DFT (r2SCAN) run on SrLaNiO4 (space group I4mm, tetragonal), (1 0 0) facet, 3.8 Å thick finished: surface energy = 1.04 J/m²
r²SCAN+D3(BJ) run on AuCuSi (space group F-43m, cubic), neutral missing gold atom (v_{Au}), 24 atoms per supercell, pure elements as reference (remark: doubtful: the cell's symmetry or starting geometry may have kept it from a lower structure) finished: ΔE_f = 1.53 eV
DFT (PBEsol) run on Pd2NiF8 (space group C2/m, monoclinic) (remark: not the ground state; without LO-TO splitting) finished: highest Γ-point phonon frequency = 543 cm^-1
r²SCAN+D3(BJ)-ATM run on KScTi2O6 (space group C2/c, monoclinic), (0 0 1) facet, 5.9 Å thick finished: calculated energy gap = 4.02 eV
SG4 run on La2Pt3InGe4 (space group P-4m2), neutral La-on-Pt antisite (4-fold site), 30-atom cell finished: density of states N(E) averaged over approximately E_F ± 0.4 eV = 0.409 states/eV per atom
hybrid DFT (HSE06) run on Y10Ga3Bi3 (space group P-62m), neutral Y vacancy (next to 2 Bi, 3 Ga and 10 Y), 32-atom cell, from the pure elements (remark: doubtful: it includes the strain energy of another functional's geometry) finished: ΔE_f = 3.51 eV
MGGAC run on Ru5NiAl6 (space group P4/mmm, tetragonal), ruthenium-site iron (Fe_{Ru}) (site 3 of 3), substituted fraction x = 1/20 (remark: doubtful) finished: net spin magnetic moment per cell = 3.161 μB
DFT (r2SCAN) run on CaHf3Pd12 (space group P4/mmm, tetragonal), hafnium-site yttrium (Y_{Hf}) (site 1 of 2), substituted fraction x = 1/6 finished: ΔE_sub = -0.01 eV